Compound & Space group & System & Method & Remark & Result \\
\hline
HFeSe2 & Pnnm & +2.4% biaxial strain in the (001) plane, other dimensions held & PBEsol & doubtful & density of states within about 0.2 eV of the Fermi energy 0.507 states/eV per atom; degree of spin polarisation around E_F -5.92 % \\
Na4PNF2 & P3m1, trigonal & 6 GPa & PBE & - & density of states within about 0.2 eV of the Fermi energy 0.159 states/eV per atom \\